Computed values

Task: estimate the rev-vdW-DF2 result for Si3H8(ads) → SiH3SiH2SiH2(ads) + H(ads) on MoSi2(112) (tetragonal, Si termination, O precoverage 12.1 nm⁻²) (1.24 nm² cell) (remark: the layer has a lower arrangement that the search missed; the surface itself rearranges; may include a further rebuilding of the surface; the saddle is mainly another motion than the bond's breaking).
Answer: length of the breaking Si-H bond in the transition state 1.55 Å, magnitude of the imaginary vibrational wavenumber at the saddle point, slab kept rigid 58 cm-1, net atomic Bader charges summed over the adsorbate in the transition state 0.11 e and zero-point energy contribution to the forward activation barrier -0.02 eV

Task: estimate the rev-vdW-DF2 result for F* + Si3H8* → HF* + SiH3SiH2SiH2* on Si-terminated C54-structured TiSi2(111).
Answer: length of the breaking Si-H bond in the transition state 1.93 Å, transition-state H–F distance for the bond being formed 1.17 Å, magnitude of the imaginary vibrational wavenumber at the saddle point, slab kept rigid 858 cm-1, net atomic Bader charges summed over the adsorbate in the transition state -0.74 e and zero-point energy contribution to the forward activation barrier -0.06 eV